Computed values

- 4H-silicon carbide, Be atom occupying a Si lattice site complexed with a Cl atom occupying a C lattice site (Be$_\text{Si}$–Cl$_\text{C}$), at the h site of C and the k site of Si, spin moment 1 μB in charge state 0 and 0 μB in charge state -1: r²SCAN + one-dimensional multiphonon theory with HSE06 coupling (remark: depends on the cell's size; from an extrapolated curve; other routes probably dominate; such values missed their lab check badly, and real capture can be far faster) direct nonradiative multiphonon hole capture cross section at T = 300 K, initial charge state -1 4.1e-24 cm²